Simulation summary

Ru grown by thermal ALD on Ru(10-15) with the Ru(DMPD)2/O3/H2 sequence (doses: 10 Pa for 2 s then 100 Pa for 10 s then 100 Pa for 10 s, with 5 s purges, dmpd: 2,4-dimethylpentadienyl) was studied in a mean-field microkinetic model on RPBE//rev-vdW-DF2 (worse than guessing on published processes) (remark: this model missed its lab check; every site acts as a step edge in the model; the precursor already loosens a ligand as it lands; the model has no sink for the precursor's carbon, so any that stays limits growth), where its ALD window lower temperature limit, 50–400 °C scan equals 125 °C.

Rh deposition on an Rh(100) substrate by thermal ALD with sequential exposures to Rh(CH2CHCH2)3 and then O2 (doses: 10 Pa for 2 s then 100 Pa for 10 s, with 5 s purges) was studied in a mean-field microkinetic model on optB88-vdW//rev-vdW-DF2 (worse than guessing on published processes) (remark: this model missed its lab check; the precursor already loosens a ligand as it lands; the model has no sink for the precursor's carbon, so any that stays limits growth; saturation is unsure, as dense layers rebuild the surface), where its ALD window lower temperature limit, 50–400 °C scan equals 50 °C.

the Ir(acac)(CO)2/O2 thermal ALD process for Ir on Ir(100) (doses: 10 Pa for 2 s then 100 Pa for 10 s, with 5 s purges, acac: acetylacetonate) was studied in a mean-field microkinetic model on r2SCAN+rVV10//rev-vdW-DF2 (worse than guessing on published processes) (remark: this model missed its lab check; the model has no sink for the precursor's carbon, so any that stays limits growth), where its ALD window lower temperature limit, 50–400 °C scan equals 75 °C.

Within a mean-field microkinetic model on rev-vdW-DF2 (worse than guessing on published processes), Ni grown on Ni(111) by thermal ALD with Ni(CH2CHCH2)Cp as the precursor and HI then H2 as sequential co-reactants (doses: 10 Pa for 2 s then 100 Pa for 10 s then 100 Pa for 10 s, with 5 s purges) (remark: this model missed its lab check; the model has no sink for the precursor's carbon, so any that stays limits growth; the precursor may go on decomposing, so the real window may end far lower; the film may be impure; by-products leave only because the model's crowding weakens their binding) is found to have an ALD window lower temperature limit, 50–400 °C scan of 275 °C.